1. yttrium scandium indium nitride (Y₃Sc₂InN₆) [Cm, no. 8], Pb_Y defect (site 2 of 3), substituted fraction x = 1/6: optB86b-vdW (remark: doubtful: it includes the strain energy of another functional's geometry) substitution energy 5.94 eV
2. 6R-tantalum disulfide [R3m, no. 160], Sb_S defect (site 1 of 4), substituted fraction x = 1/16: BEEF-vdW (remark: doubtful: the cells may differ in a second way, such as a distortion that only some of them made, so their differences needn't come from the stated change) substitution energy 2.09 eV
3. thallium manganese aluminum fluoride (TlMnAlF₆) [P312, no. 149], Cl_F defect, substituted fraction x = 1/18: r2SCAN+rVV10 substitution energy 2.14 eV
4. ScZrN2 [P4/mmm], Sb substituting for Sc, 1 in 8: rMS-RPBEl (remark: doubtful: it includes the strain energy of another functional's geometry) substitution energy 6.97 eV